Simulation summary

r²SCAN predicts that In2Au2O3Te3 [C2, #5] has a computed electronic band gap of 0.00 eV.
PBE+D3(BJ) gives ordered InSe0.25S0.75 [P3m1, #156] a ΔE_f of -0.55 eV/atom.